Task: estimate the HISS result for interstitial H near the interface of SiO2 on relaxed Si0.25Ge0.75(001) (z = 1.8 Å into Si0.25Ge0.75 from interface 2, at charge +1 1 Ge and 1 Si neighbours, at charge -1 1 Si neighbours) (remark: one site in one model; a metastable level in HSE06; the same calculation in HSE06 missed its lab check).
Answer: transition level above valence band of Si0.25Ge0.75 (+1/0) 0.38 eV and transition level above valence band of Si0.25Ge0.75 (0/-1) 0.38 eV